Simulation summary

Crystal	Symmetry	System	Theory	Remark	Result
reaction Ir(C2H4)2(Cp)* → Ir(cyclo[CCHCHCHCH])(C2H4)2* + H* on Ir(111) precovered with 1.2 (Cp) per nm²	-	supercell area of 1.61 nm²	harmonic transition-state theory on r²SCAN+rVV10//rev-vdW-DF2	the same calculation in rev-vdW-DF2 missed its lab check on clean surfaces' barriers; any barrier to entering the layer is left out; may be too fast, as any rise to the separated fragments isn't counted	decadic logarithm of the reactive sticking coefficient at 300 °C in the absence of blocking by the layer 0.0
Si(CH₃)₃(OC(CH₃)(CHC(CH₃)(O)))* → Si(CH₃)₂(OC(CH₃)(CHC(CH₃)(O)))* + CH₃* on the Cu(111) surface	-	-	rev-vdW-DF2	not checked against measurements	ΔEr (each adsorbed species calculated separately) 0.60 eV
luzonite Ga3AlAs4	P-43m	Cu on Ga's site, an ordered alloy	r²SCAN with HSE06 band edges	this method missed its lab check	highest thermodynamically stable charge state 0.00 e; minimum stable charge q_min -2 e
elemental silicon-I	-	chlorine interstitial complexed with substitutional sulfur, global-minimum configuration found for each charge state	HSE06	-	relaxation volume in charge state 0 20.4 Å³; biaxial strain coefficient of the defect formation energy ((001) plane, tensile positive), lowest value over all orientations, charge state 0 -211 meV/%; maximum dE_f/dε over defect orientations for biaxial tensile strain in the (001) plane, charge state 0 -50 meV/%; rate of change of the formation energy with uniaxial-stress tensile strain along [110], q = 0, lowest value over orientations -158 meV/%; strain derivative of the defect formation energy for uniaxial stress along [110] (tensile strain positive), charge state 0, maximum over defect orientations 31 meV/%